Simulation summary

| Crystal | Space group | Case | Functional | Remark | Electronic density of states near the Fermi level (within about 0.2 eV) [states/eV per atom] |
|---|---|---|---|---|---|
| monoclinic WSnS2Te2 | Cm, no. 8 | two-dimensional crystal, 2L | r2SCAN | - | 0.359 |
| tetragonal MgZrSb | I4/mmm, no. 139 | (001) facet, 22.1 Å thick | HSE06 | - | 0.452 |
| monoclinic Hf3S2SeTe3 | Cm, no. 8 | two-dimensional crystal, 2L | r2SCAN+D3(BJ)-ATM | - | 0.105 |
| diyttrium carbide | - | (10-11)-cut slab, thickness of about 9 Å, with substitution of the outermost Y by Sc | PBEsol | - | 0.992 |
| orthorhombic NbPtSi | Pnma, no. 62 | (110) facet, 6.6 Å thick | PBEsol | doubtful: this method may have relaxed the cell to another structure than the given one | 0.737 |
| ZrNbN | P4/nmm | (100) surface, 8.2 Å film | PBEsol | - | 0.740 |
| tetragonal TiPtAuCu | I-4m2, no. 119 | (100) facet, 7.8 Å thick | r2SCAN+SOC | - | 0.805 |
| Mo4Cr | I4/m | (110) surface, 14.6 Å film | HSE06 | - | 0.579 |